Q: What does TPSS give for zinc-blende beryllium sulfide (space group F-43m) (biaxially strained by -1% in the (001) plane)?
A: The effective mass of electrons is 0.36 m₀.